## monoclinic hafnium(IV) oxide, Ni-on-Hf substitution, charge 0, spin 1, about C1 symmetry, nucleus: O with 1 Ni at 2.08 Å and 3 Hf at 2.09 to 2.20 Å, 2.08 Å from the atom with the most spin
DD-PBE0 on HSE06 geometries results
remark: the ground state is unsure
¹⁷O A_iso: -27.3 MHz
anisotropic ¹⁷O hyperfine coupling constant b (A∥ = a + 2b): -6.49 MHz
¹⁷O quadrupolar coupling constant CQ: -1.87 MHz
∫(ρ↑ − ρ↓) dV over the atom's Voronoi cell: 0.074 electrons

## alpha-quartz SiO2 [P3221], P on Si's site next to interstitial H, charge +1, spin 1/2, about C1 symmetry, nucleus: O with 2 Si at 1.61 to 1.63 Å, 2.85 Å from the atom with the most spin
DD-PBE0 on HSE06 geometries results
remark: this charge is never the stable one
¹⁷O A_iso: -5.25 MHz
anisotropic ¹⁷O hyperfine coupling constant b (A∥ = a + 2b): -1.98 MHz
¹⁷O quadrupolar coupling constant CQ: -5.26 MHz
∫(ρ↑ − ρ↓) dV over the atom's Voronoi cell: 0.017 electrons

## alpha-aluminum(III) oxide [R-3c], C–N complex (C_Al–N_O), charge +1, spin 1/2, about C1 symmetry, nucleus: O with 4 Al at 1.84 to 2.03 Å, 2.79 Å from the atom with the most spin
PBEsol on HSE06 geometries results
remark: this charge is never the stable one
¹⁷O A_iso: -2.01 MHz
anisotropic ¹⁷O hyperfine coupling constant b (A∥ = a + 2b): -4.10 MHz
¹⁷O quadrupolar coupling constant CQ: 2.47 MHz
∫(ρ↑ − ρ↓) dV over the atom's Voronoi cell: 0.024 electrons

## indium gallium zinc oxide [P2/m], Sn–vacancy complex (Sn_In–V_Ga), Ga and Zn ordered in rows, charge -1, spin 1/2, on the In site with 6 O at a mean 2.19 Å, about C1 symmetry, nucleus: O with 2 Ga at 1.90 to 1.91 Å and 1 Zn at 1.99 Å, 2.59 Å from the atom with the most spin
r2SCAN on HSE06 geometries results
remark: in a test radical the isotropic part was over 25% off the all-electron value
¹⁷O A_iso: -6.46 MHz
anisotropic ¹⁷O hyperfine coupling constant b (A∥ = a + 2b): -7.94 MHz